First-principles data

## Hf2Zr4Nb2CN7 (No. 12), close pair
DFT (r2SCAN) results
electronic DOS in a window of about ±0.4 eV centered on the Fermi energy: 0.348 states/eV per atom

## Ta3Si (No. 82), (110) surface plane, 14.4 Å film
r2SCAN+SOC results
workfunction: 3.9 eV

## RuTlOCl4 (No. 12), atomically thin sheet, 1 layer
DFT (r2SCAN) results
workfunction: 6.8 eV

## W3Sn (No. 223)
DFT (PBEsol) results
ΔH_f: 0.3 eV per atom

## ScZr4Cu (No. 123), (110) surface plane, 4.5 Å film
DFT (r2SCAN) results
workfunction: 3.7 eV

## AgAlSiO4 (No. 82)
DD-PBE0 results
computed largest gap near E_F: 5.607 eV
computed occupied-unoccupied gap: 5.607 eV

## Y2ZrPd9 (No. 123), neutral palladium vacancy (V_Pd) (site 2 of 4), 24-atom cell
HSE12s results
electronic DOS in a window of about ±0.4 eV centered on the Fermi energy: 0.207 states/eV per atom

## YSiTe3, neutral silicon on the tellurium site (Si_Te) in a sheet, 40-atom cell
hybrid DFT (HSE06) results
computed largest gap near E_F: 1.384 eV
computed occupied-unoccupied gap: 1.384 eV
M_tot per cell: 2 Bohr magnetons
max. atomic spin moment m_s: 0.559 Bohr magnetons

## IrSnSe (No. 14), (100) surface plane, 11.8 Å film
DFT (r2SCAN) results
conduction band minimum below the vacuum level: 4.0 eV

## KCuTe (No. 194), neutral interstitial helium atom (He_i), 24-atom cell
HSE03 results
computed largest gap near E_F: 1.532 eV
computed occupied-unoccupied gap: 1.532 eV

## ordered Hf1.5Zr0.5BiAs (No. 156)
DFT (r2SCAN) results
electronic DOS in a window of about ±0.2 eV centered on the Fermi energy: 0.256 states/eV per atom

## PtNi5Al6 (No. 47), neutral nickel vacancy (V_Ni) (site 3 of 3), 24-atom cell, from the pure elements
MS-B86bl results
remark: doubtful: it includes the strain energy of another functional's geometry
E_f: 1.1 eV

## Cs2PbCl2Br2 (No. 139), (001) surface plane, 8.9 Å film
PET-OMat-S (machine-learned potential) results
surface energy per unit area: 0.1 J m⁻²

## ZrRu2Sn (Fm-3m), Al substituting for Sn, 1 in 8
r2SCAN+SOC results
substitutional energy: -0.6 eV

## SrMgSi (No. 62), (100) surface plane, 15.5 Å film
DFT (PBEsol) results
workfunction: 4.2 eV

## CsReCl6, slab cut parallel to the (11-20) plane, about 14 Å thick (on the ordered crystal's own axes), with I for the outermost Cl
DFT (PBEsol) results
net magnetic moment μ: 0.2 Bohr magnetons per atom